Computed values

a Zr2TbTe4(001) slab (C2/m) was studied in PET-MAD, on structures that it relaxed and DFT didn't (remark: on (001), next to Tb), where its energy of NH3's fragments side by side by a learned potential, which relaxed the structures equals -1.19 eV. The (102) surface of LaCuGeO (P4/nmm) was studied in PET-MAD, on structures that it relaxed and DFT didn't (remark: on (102), nearest to La and O), where its energy of NH3's fragments side by side by a learned potential, which relaxed the structures equals -0.28 eV.